Computed values

Crystal; Space group; System; Method; Remark; m_e* [m_0]
Cr1 Mg2 O8 S1; Amm2; -; GGA-PBE; doubtful; 2.95
ordered BaZr₀.₅Ti₀.₅O₃; P4/mmm; (001) in-plane biaxial strain of -1%; GGA-PBE; -; 0.64
O2 Sn1 Zn1; I4mm; -; LDA (VWN); -; 0.25
Al1 Ga1 In3 N8 Y3; Cm; -; LDA; -; 0.18
CsCu3S2; P-3m1; -4.5% uniaxial strain along [1-100], other dimensions held; GGA-PBE; doubtful; 0.47
ordered W₀.₅Mo₀.₅S₂; P6̄m2; -; MS2; -; 0.56
SnSe; Cmcm; -; optB88-vdW; -; 0.22
ordered Sn₀.₅Si₀.₅C; P3m1; -; GGA-PBE; -; 0.34